DFT results

[HSE06] Si3Ge2Sn [P3m1, trigonal], under uniaxial strain of -2.4% in the [0001] direction: mean transverse strain = 0.411 %
[PBEsol] Ti2Pt2NiCuAl2 [P-4m2, tetragonal], under uniaxial strain of -3% in the [001] direction: mean transverse strain = 1.443 %